First-principles data

r2SCAN predicts that a C-for-B substitution complexed with a C-for-B substitution in c-BN (in the q = 0 charge state) (remark: such values missed their lab check) has an initial-state ΔBE(N 1s) vs. defect-free crystal (single atom at r = 1.3 Å from defect center) of 2.15 eV, a N 1s binding-energy shift from the defect-free crystal in the initial-state approximation (average of 4 atoms 1.9 Å from the defect center) of 1.37 eV, an initial-state ΔBE(N 1s) vs. defect-free crystal (single atom at r = 2.4 Å from defect center) of 0.32 eV and a N 1s binding-energy shift from the defect-free crystal in the initial-state approximation (average of 2 atoms 3.0 Å from the defect center) of -2.15 eV.

r2SCAN gives a B-for-Ga substitution complexed with Be at an interstitial site in gallium nitride GaN (in the q = +2 charge state) (remark: such values missed their lab check) a N 1s binding-energy shift from the defect-free crystal in the initial-state approximation (average of 2 atoms 1.4 Å from the defect center) of 1.62 eV, an initial-state ΔBE(N 1s) vs. defect-free crystal (single atom at r = 2.0 Å from defect center) of 0.30 eV, an initial-state ΔBE(N 1s) vs. defect-free crystal (single atom at r = 2.2 Å from defect center) of 1.13 eV, an initial-state ΔBE(N 1s) vs. defect-free crystal (single atom at r = 2.6 Å from defect center) of 1.38 eV and an initial-state ΔBE(N 1s) vs. defect-free crystal (single atom at r = 3.9 Å from defect center) of 0.65 eV.